Simulation summary

| Compound | Symmetry | System | Functional | Mass density [g cm⁻³] | Average distance from each atom to its closest neighbor [Å] | Length of lattice vector a [Å] | b-axis length [Å] | Lattice parameter c [Å] | Mean separation ⟨d⟩ between silicon and its 5 closest neighbors [Å] |
|---|---|---|---|---|---|---|---|---|---|
| La2Pd2Ga4SiGe | Pmm2 | 1/1 superlattice | DFT-r2SCAN | 7.499 | 2.668 | 4.208 | 4.283 | 10.69 | 2.513 |